First-principles data

We ran RPBE on fcc gold and found that its DOS near EF (about ±0.2 eV) is 0.280 states/eV per atom and its ⟨vF⟩ is 13.54 10⁵ m/s.

When B2 W0.5Mo0.5 is calculated with DFT (r2SCAN), the DOS near EF (about ±0.2 eV) is 0.485 states/eV per atom.

When rock-salt zirconium monocarbide is calculated with DFT (PBEsol), the DOS near EF (about ±0.2 eV) is 0.153 states/eV per atom, the ⟨vF⟩ is 5.603 10⁵ m/s, the intraband plasma frequency ωp (isotropic average) is 3.192 eV and the ρ × λ (directional average) is 31.21 10⁻¹⁶ Ω m².

We ran DFT (LDA) on YAgSn in P63mc and found that its DOS near EF (about ±0.2 eV) is 0.162 states/eV per atom.

When TiTaMo2 in P4mm is calculated with DFT (PBEsol), the DOS near EF (about ±0.2 eV) is 1.009 states/eV per atom, the ⟨vF⟩ is 4.527 10⁵ m/s, the G_VRH is 79.46 GPa, the E_Hill is 211.0 GPa, the elastic stiffness coefficient c11 is 348.0 GPa and the elastic stiffness coefficient c12 is 152.2 GPa.

When Ni3O2 in R-3m is calculated with DFT (PBEsol), the DOS near EF (about ±0.2 eV) is 0.869 states/eV per atom, the G_VRH is 20.12 GPa, the E_Hill is 56.60 GPa, the polycrystalline Poisson's ratio ν (Hill average) is 0.406, the polycrystalline longitudinal elastic wave velocity vl is 4.467 km/s and the aggregate shear-wave velocity VS is 1.773 km/s.

We ran DFT (LDA) on SrPd5 in P6/mmm (at the lattice parameters of SrAg5) and found that its DOS near EF (about ±0.2 eV) is 1.066 states/eV per atom.

We ran DFT (PBEsol) on bcc elemental sodium (shear strain of +2.25% between the [110] and [001] directions) and found that its DOS near EF (about ±0.2 eV) is 0.459 states/eV per atom, its ⟨vF⟩ is 10.70 10⁵ m/s, its intraband plasma frequency ωp (isotropic average) is 6.039 eV, its ρ × λ (directional average) is 13.93 10⁻¹⁶ Ω m², its strain energy Es is 0.144 meV per atom and its τ is 0.089 GPa. When unstrained Na (Im-3m) is measured, the plasma energy is 5.91 eV (from optical plasma edge, core polarisation neglected).

We ran DFT (LDA) on CuAl4 in I4/m and found that its DOS near EF (about ±0.2 eV) is 0.339 states/eV per atom.

We ran WC on TiWN in P3m1 and found that its DOS near EF (about ±0.2 eV) is 0.413 states/eV per atom and its ⟨vF⟩ is 5.356 10⁵ m/s.

When Ga3Pt in Pm-3n is calculated with DFT (r2SCAN), the DOS near EF (about ±0.2 eV) is 0.373 states/eV per atom.

When LaAuGe in P63mc (-0.75% equibiaxial strain in (0001)) is calculated with DFT (r2SCAN) (remark: doubtful), the DOS near EF (about ±0.2 eV) is 0.241 states/eV per atom.

We ran DFT (PBEsol) on titanium(IV) selenide (TiSe2) in I41/amd (remark: doubtful) and found that its DOS near EF (about ±0.2 eV) is 0.437 states/eV per atom.

When rhenium (Re) in Im-3m is calculated with DFT (r2SCAN), the DOS near EF (about ±0.2 eV) is 0.913 states/eV per atom, the ⟨vF⟩ is 8.260 10⁵ m/s, the intraband plasma frequency ωp (isotropic average) is 11.14 eV, the ρ × λ (directional average) is 3.655 10⁻¹⁶ Ω m² and the E − E_hcp is 268.3 meV per atom.

When antifluorite Mg2Sn in Fm-3m (-1.5% biaxial strain in the (001) plane) is calculated with WC+SOC, the DOS near EF (about ±0.2 eV) is 0.089 states/eV per atom.

We ran DFT (PBEsol) on Hf3Ge in Pm-3n and found that its DOS near EF (about ±0.2 eV) is 1.140 states/eV per atom, its G_VRH is 49.57 GPa, its E_Hill is 131.2 GPa, its elastic stiffness coefficient c11 is 243.6 GPa, its elastic stiffness coefficient c12 is 63.77 GPa and its elastic stiffness coefficient c44 is 32.52 GPa.